First-principles data

lead cadmium telluride PbCdTe<sub>2</sub> (R-3m, rhombohedral), neutral antisite Te on the Cd sublattice (Te<sub>Cd</sub>), 28-atom supercell, elemental reference states by DFT-PBE (remark: doubtful: it includes the strain energy of another functional's geometry) -> ΔE<sub>f</sub> 1.7 eV
TiSb2 (I4/mcm), neutral Ti vacancy, 24-atom cell, Ti-rich by DFT (LDA) (remark: doubtful: it includes the strain energy of another functional's geometry) -> ΔE<sub>f</sub> 2.2 eV
molybdenum tungsten nitride MoW<sub>2</sub>N<sub>3</sub> (R32, rhombohedral), neutral W monovacancy (V<sub>W</sub>), 24-atom supercell, elemental reference states by DFT-PBE -> ΔE<sub>f</sub> -2.1 eV
Ge3Si (R-3m), neutral Li interstitial, 32-atom cell, Ge-rich by DFT-PBEsol -> ΔE<sub>f</sub> 0.2 eV
Ge1 N4 Si2 (Cc, monoclinic), neutral antisite Si on the Ge sublattice (Si<sub>Ge</sub>), 28-atom supercell, elemental reference states by DFT-r2SCAN (remark: doubtful: it includes the strain energy of another functional's geometry) -> ΔE<sub>f</sub> -2.7 eV
SnSi4C5 (R3m), neutral Sn-on-Si antisite (site 1 of 4), 40-atom cell, from the pure elements by rev-vdW-DF2 (remark: doubtful: it includes the strain energy of another functional's geometry) -> ΔE<sub>f</sub> 3.0 eV
Ge1 Si1 (Imm2, orthorhombic), neutral Ge monovacancy (V<sub>Ge</sub>), (001) orientation ({100} in tetragonal indices), in-plane biaxial strain of -1%, supercell of 32 atoms, Si-rich growth conditions by SCAN (remark: doubtful: it includes the strain energy of another functional's geometry) -> ΔE<sub>f</sub> 3.7 eV
normal spinel magnesium indium oxide, neutral O monovacancy (V<sub>O</sub>), 28-atom supercell, elemental reference states by WC (remark: doubtful: it includes the strain energy of another functional's geometry) -> ΔE<sub>f</sub> 4.4 eV
Ge3 Sn1 (P3m1, trigonal), neutral Sn monovacancy (V<sub>Sn</sub>) (site 2 of 2), Ge-rich case, periodic cell with 32 atoms by RPBE (remark: doubtful: it includes the strain energy of another functional's geometry) -> ΔE<sub>f</sub> 0.0 eV
Cd<sub>2</sub>SnO<sub>4</sub> (cadmium orthostannate) (Pbam, orthorhombic), neutral antisite Sn on the Cd sublattice (Sn<sub>Cd</sub>), 28-atom supercell, elemental reference states by DFT-PBE -> ΔE<sub>f</sub> 0.4 eV
Ta-Nb-Al compound TaNbAl<sub>6</sub> (C2/m, monoclinic), neutral Al monovacancy (V<sub>Al</sub>) (next to 8 Al, 3 Nb and 1 Ta), 24-atom supercell, elemental reference states by PET-OMat-S (machine-learned potential) -> ΔE<sub>f</sub> 2.2 eV
vanadium tantalum niobium carbide VTaNbC<sub>3</sub> (P3m1, trigonal), neutral Nb monovacancy (v<sub>Nb</sub>), 24-atom supercell, elemental reference states by PET-MAD-S 1.6 (machine-learned potential) -> ΔE<sub>f</sub> 4.5 eV